Computed values

With CCSD(T)//ωB97X-D3(BJ), we obtain for the loss of NH₂ from SnF₂(NH₂) to give SnF₂ in the gas phase (remark: not checked against measurements) a bond dissociation energy at 0 K of 1.01 eV. Calculations on the reaction SiBr₂I(g) → SiBrI(g) + Br(g) with r²SCAN-D4//ωB97X-D3(BJ) (remark: not checked against measurements) yield a bond dissociation energy at 0 K of 2.52 eV. Calculations on the reaction Ir(PF₃)(g) → Ir(g) + PF₃(g) with ωB97M-V//ωB97X-D3(BJ) (remark: not checked against measurements; includes a large, rough spin-orbit shift) yield a bond dissociation energy at 0 K of 2.41 eV. With CCSD(T)//ωB97X-D3(BJ), we obtain for the gas-phase dissociation InMe(nBu) → InMe + nBu (remark: not checked against measurements) a bond dissociation energy at 0 K of 0.89 eV. Calculations on the reaction MnO₂Cl(g) → MnOCl(g) + O(g) with PBE0-D3(BJ)//ωB97X-D3(BJ) (remark: not checked against measurements; a ground state's spin is unsure) yield a bond dissociation energy at 0 K of 3.29 eV. With B2GP-PLYP-D3(BJ)//ωB97X-D3(BJ), we obtain for the gas-phase dissociation SiCl2(NHtBu) → SiCl2 + NHtBu (remark: not checked against measurements) a bond dissociation energy at 0 K of 2.62 eV. With CCSD(T)//ωB97X-D3(BJ), we obtain for the gas-phase dissociation POBr → PBr + O (remark: not checked against measurements) a bond dissociation energy at 0 K of 6.40 eV. With CCSD(T)//ωB97X-D3(BJ), we obtain for the gas-phase dissociation GeMe4 → GeMe3 + CH3 (remark: not checked against measurements) a bond dissociation energy at 0 K of 3.48 eV. Calculations on the gas-phase dissociation Ru(CO)4(CNMe) → Ru(CO)3(CNMe) + CO (CNMe: methyl isocyanide) with B2GP-PLYP-D3(BJ)//ωB97X-D3(BJ) (remark: not checked against measurements) yield a bond dissociation energy at 0 K of 1.42 eV. With ωB97M-V//ωB97X-D3(BJ), we obtain for the gas-phase dissociation LaCl3(OMe2) → LaCl3 + Me2O (remark: not checked against measurements) a bond dissociation energy at 0 K of 1.21 eV. Calculations on the gas-phase dissociation C2H5 → C2H4 + H (parent molecule: ethyl radical) with ωB97M-V//ωB97X-D3(BJ) (remark: not checked against measurements) yield a bond dissociation energy at 0 K of 1.53 eV. With r²SCAN-D4//ωB97X-D3(BJ), we obtain for the reaction SnOF(g) → SnF(g) + O(g) (remark: not checked against measurements) a bond dissociation energy at 0 K of 3.62 eV. Calculations on the reaction SF₂(g) → SF(g) + F(g) with r²SCAN-D4//ωB97X-D3(BJ) (remark: not checked against measurements) yield a bond dissociation energy at 0 K of 3.81 eV. Calculations on the gas-phase dissociation AlH2(SiMe3) → AlH2 + SiMe3 with ωB97M-V//ωB97X-D3(BJ) (remark: not checked against measurements) yield a bond dissociation energy at 0 K of 2.99 eV. With B2GP-PLYP-D3(BJ)//ωB97X-D3(BJ), we obtain for the loss of NCO from Ti(NCO)₄ to give Ti(NCO)₃ in the gas phase (remark: not checked against measurements) a bond dissociation energy at 0 K of 4.38 eV. With PBE0-D3(BJ)//ωB97X-D3(BJ), we obtain for the gas-phase dissociation Ru(Me-amd)(CO)2 → Ru(Me-amd)(CO) + CO (Me-amd: N,N'-dimethylacetamidinato) (remark: not checked against measurements) a bond dissociation energy at 0 K of 2.45 eV. Calculations on the reaction CH₃CHF₂(g) → CHF₂CH₂(g) + H(g) (parent molecule: 1,1-difluoroethane) with ωB97M-V//ωB97X-D3(BJ) (remark: not checked against measurements) yield a bond dissociation energy at 0 K of 4.44 eV. With PBE0-D3(BJ)//ωB97X-D3(BJ), we obtain for the gas-phase dissociation GeCl2(NCMe) → GeCl(NCMe) + Cl (NCMe: acetonitrile) (remark: not checked against measurements) a bond dissociation energy at 0 K of 3.96 eV. With CCSD(T)//ωB97X-D3(BJ), we obtain for the gas-phase dissociation B(OMe) → B + OCH3 (remark: not checked against measurements) a bond dissociation energy at 0 K of 6.21 eV. With B2GP-PLYP-D3(BJ)//ωB97X-D3(BJ), we obtain for the gas-phase dissociation SnCl2(PMe3) → SnCl2 + PMe3 (remark: not checked against measurements) a bond dissociation energy at 0 K of 1.20 eV. Calculations on the gas-phase dissociation WCp(CO)(NO) → WCp(CO) + NO with r²SCAN-D4//ωB97X-D3(BJ) (remark: not checked against measurements; a ground state's spin is unsure) yield a bond dissociation energy at 0 K of 4.27 eV. Calculations on the gas-phase dissociation CF2=CH → CF2 + CH (parent molecule: 2,2-difluorovinyl radical) with CCSD(T)//ωB97X-D3(BJ) (remark: not checked against measurements) yield a bond dissociation energy at 0 K of 4.78 eV. Calculations on the loss of NCO from Zn(NCO)₂ to give Zn(NCO) in the gas phase with CCSD(T)//ωB97X-D3(BJ) (remark: not checked against measurements) yield a bond dissociation energy at 0 K of 4.59 eV. Calculations on the gas-phase dissociation CH2=C=O → CH2C + O (parent molecule: ketene) with ωB97M-V//ωB97X-D3(BJ) (remark: not checked against measurements) yield a bond dissociation energy at 0 K of 7.27 eV. With ωB97M-V//ωB97X-D3(BJ), we obtain for the reaction SnHCl₃(g) → SnCl₃(g) + H(g) (remark: not checked against measurements) a bond dissociation energy at 0 K of 2.94 eV. With PBE0-D3(BJ)//ωB97X-D3(BJ), we obtain for the gas-phase dissociation Mo(allyl)2 → Mo(allyl) + allyl (remark: not checked against measurements; a ground state's spin is unsure) a bond dissociation energy at 0 K of 3.12 eV. With B2GP-PLYP-D3(BJ)//ωB97X-D3(BJ), we obtain for the gas-phase dissociation CH2ClI → CH2Cl + I (remark: not checked against measurements) a bond dissociation energy at 0 K of 2.04 eV. With B2GP-PLYP-D3(BJ)//ωB97X-D3(BJ), we obtain for the gas-phase dissociation SiH2Cl → SiHCl + H (remark: not checked against measurements) a bond dissociation energy at 0 K of 2.51 eV. Calculations on the gas-phase dissociation InMeF(dmp) → InMe(dmp) + F (dmp: 3-dimethylaminopropyl) with ωB97M-V//ωB97X-D3(BJ) (remark: not checked against measurements) yield a bond dissociation energy at 0 K of 5.48 eV. Calculations on the reaction GeBrI₂(g) → GeBrI(g) + I(g) with r²SCAN-D4//ωB97X-D3(BJ) (remark: not checked against measurements) yield a bond dissociation energy at 0 K of 1.16 eV. Calculations on the loss of CO from CoI(CO) to give CoI in the gas phase with r²SCAN-D4//ωB97X-D3(BJ) (remark: not checked against measurements) yield a bond dissociation energy at 0 K of 2.27 eV. With ωB97M-V//ωB97X-D3(BJ), we obtain for the gas-phase dissociation Mo(EtCp)(CO)(NO) → Mo(EtCp)(NO) + CO (remark: not checked against measurements; the double hybrid and the other functionals disagree; a ground state's spin is unsure) a bond dissociation energy at 0 K of 1.92 eV.